Simulation summary

α-Ta2C [P-3m1], face: (0 0 1), rich: C
functional: DFT (PBEsol)
surface formation energy of the most stable termination of the (001) facet at the upper limit of the carbon chemical potential: 3.12 J/m²
work function Φ of the lowest-energy (001) surface termination at the C-rich limit: 4.89 eV

La2Rh6B [Fm-3m]
functional: DFT (r2SCAN)
formation energy per atom: -0.62 eV/atom

Dy4Fe2N7 [C2/m]
functional: DFT (r2SCAN)
remark: 4f moments left out
site magnetic moment (max.): 2.32 μ_B
net magnetization: 0.00 T
abs((N_↑ − N_↓)/(N_↑ + N_↓)) at EF: 0.00 %
energy advantage of parallel spin alignment over the best alternative arrangement: -30.3 meV per magnetic atom

Er2Te4O11 [C2/c]
functional: DFT (r2SCAN)
static dielectric constant: 22.5